Computed values

Crystal	Symmetry	Method	Young's modulus [GPa]
Ag₂CdSe₂	P3̄m1	r2SCAN+rVV10	45
YRhGe	Pnma	r²SCAN	157
CsBaInThTe₅	Cmc2₁	r2SCAN+rVV10	28
RbTi(CO₃)₂	R3̄m	r2SCAN+rVV10	87
LaIr₃B₂	P6/mmm	r²SCAN	304